Relaxed structures from a DFT study of these cases, among others:
- a bilayer of GaSe-type Ga2SeTe (Te-Ga-Ga-Se from the bottom) on SnSe2 in AbC AccA stacking; sites lettered from the bottom, anions in capitals, strained to a common lattice
- a bilayer of GaSe-type Ga2SeTe (Te-Ga-Ga-Se from the bottom) on SnSe2 in AbC BaaB stacking; sites lettered from the bottom, anions in capitals, strained to a common lattice
- a bilayer of GaSe-type Ga2SeTe (Te-Ga-Ga-Se from the bottom) on SnSe2 midway between AbC AccA and AbC BaaB stacking; sites lettered from the bottom, anions in capitals, strained to a common lattice
- a bilayer of GaSe-type Ga2SeTe (Te-Ga-Ga-Se from the bottom) on SnSe2 in AbC CbbC stacking; sites lettered from the bottom, anions in capitals, strained to a common lattice
- a bilayer of GaSe-type Ga2SeTe (Te-Ga-Ga-Se from the bottom) on SnSe2 sliding from AbC AccA to AbC BaaB stacking; sites lettered from the bottom, anions in capitals, strained to a common lattice
- a bilayer of GaSe-type Ga2SeTe (Te-Ga-Ga-Se from the bottom) on SnSe2 with its upper layer shifted 1/6 of the cell's long diagonal from AbC CbbC stacking; sites lettered from the bottom, anions in capitals, strained to a common lattice
- a bilayer of GaSe-type Ga2SeTe (Te-Ga-Ga-Se from the bottom) on SnSe2 with its upper layer shifted 5/12 of the cell's long diagonal from AbC CbbC stacking; sites lettered from the bottom, anions in capitals, strained to a common lattice
- a bilayer of GaSe-type Ga2SeTe (Te-Ga-Ga-Se from the bottom) on SnSe2 with its upper layer shifted 7/12 of the cell's long diagonal from AbC CbbC stacking; sites lettered from the bottom, anions in capitals, strained to a common lattice

They can include metastable forms, forms that only their symmetry keeps from distorting, and reference structures, such as a clean host or a free molecule. Many lattices were held, and may come from another functional.

A free-standing sheet (2 Se and 1 Sn atoms), relaxed in r2SCAN+rVV10:
3
Lattice="3.3477 -1.9328 0 3.3477 1.9328 0 0 0 18" pbc="T T F"
Se 0 0 7.436
Sn 2.232 0 9
Se 4.464 0 10.564

A free-standing sheet (2 Ga, 1 Se and 1 Te atoms), relaxed in r2SCAN+rVV10:
4
Lattice="3.3477 -1.9328 0 3.3477 1.9328 0 0 0 19" pbc="T T F"
Se 0 0 7.055
Ga 2.232 0 8.167
Ga 2.232 0 10.594
Te 0 0 11.946

A free-standing sheet (2 Ga, 3 Se, 1 Sn and 1 Te atoms), relaxed in r2SCAN+rVV10:
7
Lattice="3.3477 -1.9328 0 3.3477 1.9328 0 0 0 26" pbc="T T F"
Se 0 0 6.94
Sn 2.232 0 8.504
Se 4.464 0 10.072
Te 4.464 0 14.138
Ga 2.232 0 15.494
Ga 2.232 0 17.921
Se 4.464 0 19.033

A free-standing sheet (2 Ga, 3 Se, 1 Sn and 1 Te atoms), relaxed in r2SCAN+rVV10 with the layers' lateral shift held:
7
Lattice="3.3477 -1.9328 0 3.3477 1.9328 0 0 0 26" pbc="T T F"
Se 0.009 0 7.106
Sn 2.237 0 8.67
Se 4.45 0 10.238
Te 5.597 0 13.994
Ga 3.36 0 15.349
Ga 3.333 0 17.776
Se 5.565 0 18.888

A free-standing sheet (2 Ga, 3 Se, 1 Sn and 1 Te atoms), relaxed in r2SCAN+rVV10:
7
Lattice="3.3477 -1.9328 0 3.3477 1.9328 0 0 0 26" pbc="T T F"
Se 0 0 7.322
Sn 2.232 0 8.885
Se 4.464 0 10.453
Te 0 0 13.765
Ga 4.464 0 15.12
Ga 4.464 0 17.547
Se 0 0 18.659

A free-standing sheet (2 Ga, 3 Se, 1 Sn and 1 Te atoms), relaxed in r2SCAN+rVV10 with the layers' lateral shift held:
7
Lattice="3.3477 -1.9328 0 3.3477 1.9328 0 0 0 26" pbc="T T F"
Se 6.687 0 7.287
Sn 2.228 0 8.85
Se 4.476 0 10.418
Te 0.548 0 13.809
Ga 5.013 0 15.164
Ga 5.031 0 17.591
Se 0.567 0 18.703

A free-standing sheet (2 Ga, 3 Se, 1 Sn and 1 Te atoms), relaxed in r2SCAN+rVV10 with the layers' lateral shift held:
7
Lattice="3.3477 -1.9328 0 3.3477 1.9328 0 0 0 26" pbc="T T F"
Se 6.689 0 7.239
Sn 2.229 0 8.802
Se 4.473 0 10.37
Te 1.112 0 13.85
Ga 5.575 0 15.206
Ga 5.584 0 17.633
Se 1.12 0 18.745

A free-standing sheet (2 Ga, 3 Se, 1 Sn and 1 Te atoms), relaxed in r2SCAN+rVV10 with the layers' lateral shift held:
7
Lattice="3.3477 -1.9328 0 3.3477 1.9328 0 0 0 26" pbc="T T F"
Se 6.693 0 7.252
Sn 2.232 0 8.814
Se 4.466 0 10.382
Te 1.678 0 13.835
Ga 6.138 0 15.191
Ga 6.135 0 17.618
Se 1.672 0 18.73

A free-standing sheet (2 Ga, 3 Se, 1 Sn and 1 Te atoms), relaxed in r2SCAN+rVV10:
7
Lattice="3.3477 -1.9328 0 3.3477 1.9328 0 0 0 26" pbc="T T F"
Se 0 0 7.278
Sn 2.232 0 8.839
Se 4.464 0 10.407
Te 2.232 0 13.799
Ga 0 0 15.154
Ga 0 0 17.581
Se 2.232 0 18.694

A free-standing sheet (2 Ga, 3 Se, 1 Sn and 1 Te atoms), relaxed in r2SCAN+rVV10 with the layers' lateral shift held:
7
Lattice="3.3477 -1.9328 0 3.3477 1.9328 0 0 0 26" pbc="T T F"
Se 6.691 0 7.093
Sn 2.229 0 8.656
Se 4.471 0 10.225
Te 3.331 0 14.003
Ga 1.106 0 15.359
Ga 1.129 0 17.786
Se 3.361 0 18.899

A free-standing sheet (2 Se and 1 Sn atoms), relaxed in rev-vdW-DF2:
3
Lattice="3.3708 -1.9461 0 3.3708 1.9461 0 0 0 18" pbc="T T F"
Se 0 0 7.413
Sn 2.247 0 9
Se 4.494 0 10.587

A free-standing sheet (2 Ga, 1 Se and 1 Te atoms), relaxed in rev-vdW-DF2:
4
Lattice="3.3708 -1.9461 0 3.3708 1.9461 0 0 0 19" pbc="T T F"
Se 0 0 7.023
Ga 2.247 0 8.159
Ga 2.247 0 10.605
Te 0 0 11.977

A free-standing sheet (2 Ga, 3 Se, 1 Sn and 1 Te atoms), relaxed in rev-vdW-DF2:
7
Lattice="3.3708 -1.9461 0 3.3708 1.9461 0 0 0 26" pbc="T T F"
Se 0 0 6.951
Sn 2.247 0 8.538
Se 4.494 0 10.133
Te 4.494 0 14.075
Ga 2.247 0 15.457
Ga 2.247 0 17.904
Se 4.494 0 19.04

A free-standing sheet (2 Ga, 3 Se, 1 Sn and 1 Te atoms), relaxed in rev-vdW-DF2 with the layers' lateral shift held:
7
Lattice="3.3708 -1.9461 0 3.3708 1.9461 0 0 0 26" pbc="T T F"
Se 0.012 0 7.127
Sn 2.254 0 8.712
Se 4.476 0 10.309
Te 5.638 0 13.922
Ga 3.384 0 15.305
Ga 3.354 0 17.753
Se 5.601 0 18.888

A free-standing sheet (2 Ga, 3 Se, 1 Sn and 1 Te atoms), relaxed in rev-vdW-DF2:
7
Lattice="3.3708 -1.9461 0 3.3708 1.9461 0 0 0 26" pbc="T T F"
Se 0 0 7.347
Sn 2.247 0 8.932
Se 4.494 0 10.528
Te 0 0 13.687
Ga 4.494 0 15.071
Ga 4.494 0 17.52
Se 0 0 18.655

A free-standing sheet (2 Ga, 3 Se, 1 Sn and 1 Te atoms), relaxed in rev-vdW-DF2 with the layers' lateral shift held:
7
Lattice="3.3708 -1.9461 0 3.3708 1.9461 0 0 0 26" pbc="T T F"
Se 6.73 0 7.318
Sn 2.241 0 8.902
Se 4.512 0 10.499
Te 0.55 0 13.728
Ga 5.047 0 15.111
Ga 5.067 0 17.56
Se 0.572 0 18.695

A free-standing sheet (2 Ga, 3 Se, 1 Sn and 1 Te atoms), relaxed in rev-vdW-DF2 with the layers' lateral shift held:
7
Lattice="3.3708 -1.9461 0 3.3708 1.9461 0 0 0 26" pbc="T T F"
Se 6.732 0 7.266
Sn 2.243 0 8.85
Se 4.508 0 10.447
Te 1.118 0 13.772
Ga 5.612 0 15.156
Ga 5.624 0 17.605
Se 1.129 0 18.74

A free-standing sheet (2 Ga, 3 Se, 1 Sn and 1 Te atoms), relaxed in rev-vdW-DF2 with the layers' lateral shift held:
7
Lattice="3.3708 -1.9461 0 3.3708 1.9461 0 0 0 26" pbc="T T F"
Se 6.739 0 7.277
Sn 2.247 0 8.861
Se 4.497 0 10.457
Te 1.69 0 13.758
Ga 6.18 0 15.143
Ga 6.178 0 17.591
Se 1.683 0 18.726

A free-standing sheet (2 Ga, 3 Se, 1 Sn and 1 Te atoms), relaxed in rev-vdW-DF2:
7
Lattice="3.3708 -1.9461 0 3.3708 1.9461 0 0 0 26" pbc="T T F"
Se 0 0 7.309
Sn 2.247 0 8.891
Se 4.494 0 10.488
Te 2.247 0 13.718
Ga 0 0 15.101
Ga 0 0 17.55
Se 2.247 0 18.685

A free-standing sheet (2 Ga, 3 Se, 1 Sn and 1 Te atoms), relaxed in rev-vdW-DF2 with the layers' lateral shift held:
7
Lattice="3.3708 -1.9461 0 3.3708 1.9461 0 0 0 26" pbc="T T F"
Se 6.736 0 7.105
Sn 2.243 0 8.69
Se 4.504 0 10.286
Te 3.356 0 13.938
Ga 1.116 0 15.321
Ga 1.135 0 17.77
Se 3.382 0 18.905

A free-standing sheet (2 Se and 1 Sn atoms), relaxed in optB86b-vdW:
3
Lattice="3.3632 -1.9417 0 3.3632 1.9417 0 0 0 18" pbc="T T F"
Se 0 0 7.412
Sn 2.242 0 9
Se 4.484 0 10.588

A free-standing sheet (2 Ga, 1 Se and 1 Te atoms), relaxed in optB86b-vdW:
4
Lattice="3.3632 -1.9417 0 3.3632 1.9417 0 0 0 19" pbc="T T F"
Se 0 0 7.024
Ga 2.242 0 8.161
Ga 2.242 0 10.603
Te 0 0 11.977

A free-standing sheet (2 Ga, 3 Se, 1 Sn and 1 Te atoms), relaxed in optB86b-vdW:
7
Lattice="3.3632 -1.9417 0 3.3632 1.9417 0 0 0 26" pbc="T T F"
Se 0 0 6.954
Sn 2.242 0 8.541
Se 4.484 0 10.137
Te 4.484 0 14.074
Ga 2.242 0 15.458
Ga 2.242 0 17.9
Se 4.484 0 19.038

A free-standing sheet (2 Ga, 3 Se, 1 Sn and 1 Te atoms), relaxed in optB86b-vdW with the layers' lateral shift held:
7
Lattice="3.3632 -1.9417 0 3.3632 1.9417 0 0 0 26" pbc="T T F"
Se 0.012 0 7.128
Sn 2.249 0 8.714
Se 4.466 0 10.311
Te 5.626 0 13.922
Ga 3.377 0 15.307
Ga 3.346 0 17.75
Se 5.588 0 18.887

A free-standing sheet (2 Ga, 3 Se, 1 Sn and 1 Te atoms), relaxed in optB86b-vdW:
7
Lattice="3.3632 -1.9417 0 3.3632 1.9417 0 0 0 26" pbc="T T F"
Se 0 0 7.343
Sn 2.242 0 8.929
Se 4.484 0 10.525
Te 0 0 13.692
Ga 4.484 0 15.078
Ga 4.484 0 17.521
Se 0 0 18.659

A free-standing sheet (2 Ga, 3 Se, 1 Sn and 1 Te atoms), relaxed in optB86b-vdW with the layers' lateral shift held:
7
Lattice="3.3632 -1.9417 0 3.3632 1.9417 0 0 0 26" pbc="T T F"
Se 6.715 0 7.314
Sn 2.237 0 8.899
Se 4.501 0 10.496
Te 0.548 0 13.732
Ga 5.036 0 15.117
Ga 5.055 0 17.561
Se 0.571 0 18.699

A free-standing sheet (2 Ga, 3 Se, 1 Sn and 1 Te atoms), relaxed in optB86b-vdW with the layers' lateral shift held:
7
Lattice="3.3632 -1.9417 0 3.3632 1.9417 0 0 0 26" pbc="T T F"
Se 6.717 0 7.264
Sn 2.238 0 8.849
Se 4.497 0 10.446
Te 1.116 0 13.775
Ga 5.599 0 15.161
Ga 5.611 0 17.605
Se 1.127 0 18.742

A free-standing sheet (2 Ga, 3 Se, 1 Sn and 1 Te atoms), relaxed in optB86b-vdW with the layers' lateral shift held:
7
Lattice="3.3632 -1.9417 0 3.3632 1.9417 0 0 0 26" pbc="T T F"
Se 6.724 0 7.275
Sn 2.242 0 8.859
Se 4.487 0 10.456
Te 1.686 0 13.762
Ga 6.166 0 15.148
Ga 6.164 0 17.591
Se 1.679 0 18.729

A free-standing sheet (2 Ga, 3 Se, 1 Sn and 1 Te atoms), relaxed in optB86b-vdW:
7
Lattice="3.3632 -1.9417 0 3.3632 1.9417 0 0 0 26" pbc="T T F"
Se 0 0 7.306
Sn 2.242 0 8.889
Se 4.484 0 10.487
Te 2.242 0 13.721
Ga 0 0 15.106
Ga 0 0 17.55
Se 2.242 0 18.687

A free-standing sheet (2 Ga, 3 Se, 1 Sn and 1 Te atoms), relaxed in optB86b-vdW with the layers' lateral shift held:
7
Lattice="3.3632 -1.9417 0 3.3632 1.9417 0 0 0 26" pbc="T T F"
Se 6.721 0 7.106
Sn 2.238 0 8.692
Se 4.494 0 10.289
Te 3.347 0 13.938
Ga 1.112 0 15.323
Ga 1.133 0 17.767
Se 3.376 0 18.904

A free-standing sheet (2 Se and 1 Sn atoms), relaxed in LDA:
3
Lattice="3.3073 -1.9095 0 3.3073 1.9095 0 0 0 18" pbc="T T F"
Se 0 0 7.434
Sn 2.205 0 9
Se 4.41 0 10.566

A free-standing sheet (2 Ga, 1 Se and 1 Te atoms), relaxed in LDA:
4
Lattice="3.3073 -1.9095 0 3.3073 1.9095 0 0 0 19" pbc="T T F"
Se 0 0 7.067
Ga 2.205 0 8.183
Ga 2.205 0 10.581
Te 0 0 11.934

A free-standing sheet (2 Ga, 3 Se, 1 Sn and 1 Te atoms), relaxed in LDA:
7
Lattice="3.3073 -1.9095 0 3.3073 1.9095 0 0 0 26" pbc="T T F"
Se 0 0 7.047
Sn 2.205 0 8.611
Se 4.41 0 10.186
Te 4.41 0 14.074
Ga 2.205 0 15.438
Ga 2.205 0 17.836
Se 4.41 0 18.952

A free-standing sheet (2 Ga, 3 Se, 1 Sn and 1 Te atoms), relaxed in LDA with the layers' lateral shift held:
7
Lattice="3.3073 -1.9095 0 3.3073 1.9095 0 0 0 26" pbc="T T F"
Se 0.009 0 7.231
Sn 2.21 0 8.795
Se 4.395 0 10.371
Te 5.528 0 13.914
Ga 3.319 0 15.28
Ga 3.294 0 17.679
Se 5.499 0 18.795

A free-standing sheet (2 Ga, 3 Se, 1 Sn and 1 Te atoms), relaxed in LDA:
7
Lattice="3.3073 -1.9095 0 3.3073 1.9095 0 0 0 26" pbc="T T F"
Se 0 0 7.493
Sn 2.205 0 9.056
Se 4.41 0 10.634
Te 0 0 13.649
Ga 4.41 0 15.018
Ga 4.41 0 17.419
Se 0 0 18.534

A free-standing sheet (2 Ga, 3 Se, 1 Sn and 1 Te atoms), relaxed in LDA with the layers' lateral shift held:
7
Lattice="3.3073 -1.9095 0 3.3073 1.9095 0 0 0 26" pbc="T T F"
Se 6.603 0 7.452
Sn 2.199 0 9.015
Se 4.427 0 10.594
Te 0.538 0 13.697
Ga 4.95 0 15.066
Ga 4.973 0 17.466
Se 0.563 0 18.581

A free-standing sheet (2 Ga, 3 Se, 1 Sn and 1 Te atoms), relaxed in LDA with the layers' lateral shift held:
7
Lattice="3.3073 -1.9095 0 3.3073 1.9095 0 0 0 26" pbc="T T F"
Se 6.605 0 7.399
Sn 2.201 0 8.962
Se 4.423 0 10.54
Te 1.096 0 13.744
Ga 5.504 0 15.111
Ga 5.52 0 17.511
Se 1.109 0 18.627

A free-standing sheet (2 Ga, 3 Se, 1 Sn and 1 Te atoms), relaxed in LDA with the layers' lateral shift held:
7
Lattice="3.3073 -1.9095 0 3.3073 1.9095 0 0 0 26" pbc="T T F"
Se 6.611 0 7.415
Sn 2.204 0 8.977
Se 4.414 0 10.554
Te 1.656 0 13.728
Ga 6.063 0 15.094
Ga 6.063 0 17.494
Se 1.653 0 18.61

A free-standing sheet (2 Ga, 3 Se, 1 Sn and 1 Te atoms), relaxed in LDA:
7
Lattice="3.3073 -1.9095 0 3.3073 1.9095 0 0 0 26" pbc="T T F"
Se 0 0 7.453
Sn 2.205 0 9.013
Se 4.41 0 10.592
Te 2.205 0 13.682
Ga 0 0 15.049
Ga 0 0 17.449
Se 2.205 0 18.564

A free-standing sheet (2 Ga, 3 Se, 1 Sn and 1 Te atoms), relaxed in LDA with the layers' lateral shift held:
7
Lattice="3.3073 -1.9095 0 3.3073 1.9095 0 0 0 26" pbc="T T F"
Se 6.611 0 7.21
Sn 2.202 0 8.774
Se 4.416 0 10.35
Te 3.297 0 13.93
Ga 1.096 0 15.296
Ga 1.111 0 17.695
Se 3.316 0 18.81

A free-standing sheet (2 Ga, 3 Se, 1 Sn and 1 Te atoms), relaxed in r2SCAN+rVV10 with the layers' lateral shift held:
7
Lattice="3.3477 -1.9328 0 3.3477 1.9328 0 0 0 26" pbc="T T F"
Se 3.343 1.924 7.18
Sn 2.23 -0.004 8.743
Se 4.47 0.013 10.312
Te 1.114 0.468 13.908
Ga 5.575 0.476 15.263
Ga 5.582 0.494 17.691
Se 1.119 0.494 18.803
